Calculations on an In atom (bonded to 4 O; to 6 O without the defect; 2.31 Å from the defect) at an O vacancy holding one H (charge -1; as H on metal; the missing O was bonded to 3 In and 1 Ga; nearest metals Zn at 1.4 Å, In at 1.8 Å, In at 2.3 Å, Ga at 3.0 Å and Ga at 3.5 Å) in amorphous InGaZnO4 of low density (5.53 g/cm³) with r²SCAN (remark: such values missed their lab check, which had only other elements; a learned potential made the glass; metals trap two of the electrons, and in HSE06 such forms are almost never as stable as charge +1; includes a lasting rearrangement of the glass) yield a ¹¹⁵In quadrupolar coupling constant C_Q of -175 MHz and a quadrupolar asymmetry parameter η_Q of 0.45.